With PBEsol, we obtain for Ti$_5$MoSi$_2$ (space group P$\bar{4}$m2) an average volume per atom of 14.9 Å^3/atom.